crystal	case	method	remark	incorporation energy (negative if favourable) [eV]
pristine AlAs(110)	reaction Be (adatom) + Al (top layer) → Be (top layer) + Al (adatom) (incorporation of an adatom), cell area 1.36 nm²	r²SCAN+rVV10	not checked against measurements	-0.91
pristine GaP(110)	reaction As (adatom) + P (top layer) → As (top layer) + P (adatom) (incorporation of an adatom), cell area 1.25 nm²	HSE06-D3(BJ)//r²SCAN+rVV10	not checked against measurements	0.17